At the G₀W₀@r2SCAN level, half-Heusler YPtBi shows a hot-electron inelastic mean free path at 5 eV calculated with G0W0 of 2.1 nm.
At the G₀W₀@r2SCAN level, LaTe$_{3}$ (Cmcm) shows a hot-electron inelastic mean free path at 5 eV calculated with G0W0 of 1.8 nm, a τ$_{h}$ at 2 eV (G₀W₀) of 9.0 fs and a hot-hole inelastic mean free path λ$_{h}$ at 2 eV from one-shot GW of 3.7 nm.
At the G₀W₀@r2SCAN level, Cu$_{2}$PSe$_{3}$ (Imm2) shows a hot-electron inelastic mean free path at 5 eV calculated with G0W0 of 1.5 nm, a τ$_{h}$ at 2 eV (G₀W₀) of 2.3 fs and a hot-hole inelastic mean free path λ$_{h}$ at 2 eV from one-shot GW of 0.2 nm.